DFT results

1. monoclinic AgGa<sub>2</sub>Sn (C2/c): DFT-r2SCAN average Ag Bader charge -0.29 e, average Ga Bader charge 0.05 e, average Sn Bader charge 0.18 e
2. monoclinic LaGa<sub>2</sub>AlS<sub>6</sub> (C2/c): DFT-r2SCAN average La Bader charge 1.99 e, average Ga Bader charge 1.36 e, average Al Bader charge 2.35 e, average S Bader charge -1.18 e